optPBE-vdW gives Ta$_{2}$ZrC in Cmmm, #65 (+1% isotropic strain within the (001) plane) (remark: without LO-TO splitting) a highest zone-center phonon frequency of 715 cm⁻¹.
r2SCAN meta-GGA predicts that Al$_{4}$GeO$_{8}$ in C2/m, #12 (ε = +2% along [100], all other strain components zero) (remark: without LO-TO splitting) has a highest zone-center phonon frequency of 898 cm⁻¹.
r2SCAN meta-GGA predicts that ZnIr$_{2}$Zr in P4/mmm, #123 (-1.5% isotropic strain within the (110) plane) (remark: without LO-TO splitting) has a highest zone-center phonon frequency of 235 cm⁻¹.
r2SCAN meta-GGA predicts that HgNa$_{2}$S$_{2}$ in I4/mmm, #139 (remark: without LO-TO splitting) has a highest zone-center phonon frequency of 372 cm⁻¹.
HSE06 hybrid DFT predicts that CdAg$_{2}$SiSe$_{4}$ in I-42m, #121 (under uniaxial strain of +1% in the [001] direction) (remark: without LO-TO splitting) has a highest zone-center phonon frequency of 419 cm⁻¹.
GFN1-xTB (tight binding) gives In$_{6}$P$_{2}$As$_{3}$Sb in P-4m2, #115 (remark: without LO-TO splitting) a highest zone-center phonon frequency of 338 cm⁻¹.
r2SCAN meta-GGA predicts that ZnPbSe$_{2}$ in Cm, #8 (cell parameters taken from CdZnSe$_{2}$) (remark: without LO-TO splitting) has a highest zone-center phonon frequency of 263 cm⁻¹.
GGA-PBEsol predicts that Zn$_{3}$CdO$_{4}$ in P-4m2, #115 (remark: without LO-TO splitting) has a highest zone-center phonon frequency of 521 cm⁻¹.